DFT results

crystal; case; method; remark; lowest formation energy plus long-range migration barrier (charge +1) [eV]
interstitial H in a-InGaZnO₄ cooled at a rate of 270 K ps⁻¹; 168-atom model no. 3, EF = E_CBM, chemical potential from ½H₂; HSE06; "a learned potential made the glass; the activation energy is too high, to judge by measurements"; 0.20